Task: estimate the DFT (r2SCAN) result for cubic TiNiCuIn (F4̄3m).
Answer: average volume per atom 14.4 Å³ per atom

Q: What does MACE-MPA-0 (machine-learned potential) give for tetragonal La₆MnZnN₂ (I4/mmm) (biaxially strained by -2.4% in the (110) plane)?
A: The average volume per atom is 24.1 Å³ per atom.

Task: estimate the DFT-LDA result for tetragonal Tl₂BiOF₅ (I4mm) (in the Cs₂BiOF₅ lattice).
Answer: calculated min. direct gap 2.184 eV

Q: What does DFT (PBEsol) give for orthorhombic Nb₈AsP₇ (Cmm2) ((010) biaxial strain, ε_∥ = +1.6%, ε_⊥ = 0)?
A: The lowest ω_opt(Γ) (< 0 if imaginary) is 88.62 cm^-1.

Task: estimate the PET-OMAD-S (machine-learned potential) result for ScGaN2 (Cm) (-1% uniaxial strain along [010]).
Answer: average volume per atom 12.3 Å³ per atom

Q: What does hybrid DFT (HSE06) give for tetragonal W₂IrNi (P4/mmm)?
A: The compression modulus is 328 GPa.

Task: estimate the hybrid DFT (HSE06) result for cubic MnAl (Pm3̄m) (biaxially strained by +1.6% in the (110) plane).
Answer: average volume per atom 15.3 Å³ per atom

Q: What does MS0 give for BaPdSiGe2 (I4mm) (+1% biaxial strain in the (100) plane)?
A: The average volume per atom is 21.0 Å³ per atom.

Task: estimate the DFT (r2SCAN) result for orthorhombic Ca₃Ag₂ (Immm).
Answer: average volume per atom 29.2 Å³ per atom

Q: What does DFT (PBEsol) give for orthorhombic Cs₂MgBrClI₂ (Immm)?
A: The calculated min. direct gap is 3.313 eV.

Task: estimate the MACE-MPA-0 (machine-learned potential) result for orthorhombic GaAlBAs₃ (Imm2) (remark: without LO-TO splitting).
Answer: ω_max(Γ) 418 cm^-1

Task: estimate the hybrid DFT (HSE06) result for VNi2Si2 (I4/mmm).
Answer: mean density of states in a window of roughly ±0.2 eV centred on E_F 0.248 states/eV per atom, spin polarization near the Fermi level -33.82 %, elastic stiffness c11 133.2 GPa, elastic stiffness c12 212.6 GPa, elastic stiffness c13 139.7 GPa and elastic stiffness c33 343.9 GPa

Task: estimate the hybrid DFT (HSE06) result for tetragonal TiRhPtIn (I4̄m2).
Answer: mean density of states in a window of roughly ±0.2 eV centred on E_F 0.114 states/eV per atom

Task: estimate the MEAM (force field) result for MoPt4 (I4/m).
Answer: lowest ω_opt(Γ) (< 0 if imaginary) 106.6 cm^-1

Task: estimate the AM05 result for monoclinic Mo₃Cu (P2/m).
Answer: mean density of states in a window of roughly ±0.2 eV centred on E_F 0.768 states/eV per atom and average Fermi velocity 4.080 10⁵ m/s

Task: estimate the HISS result for rhombohedral ZrSn₃Se₈ (R3̄m).
Answer: calculated E_g 0.76 eV